{"formula": "polar orthorhombic (Pca21) HfO2 with La on 6.25% of the cation sites and P on 6.25% of the cation sites", "case": "fully relaxed, single Hf28La2P2O64 SQS", "xc": "r²SCAN+rVV10", "remark": "the polar phase is strongly distorted", "mean Born effective charge of La [e]": 4.30, "mean Born effective charge of Hf [e]": 5.17, "mean Born effective charge of P [e]": 3.97, "mean Born effective charge of O [e]": -2.52}
{"formula": "P21/c monoclinic phase of ZrO2 with La dopants on 3.12% of cation sites and V co-dopants on 3.12%", "case": "fully relaxed, single Zr30LaVO64 SQS", "xc": "r²SCAN+rVV10", "mean Born effective charge of La [e]": 4.33, "mean Born effective charge of Zr [e]": 5.33, "mean Born effective charge of V [e]": 5.61, "mean Born effective charge of O [e]": -2.65}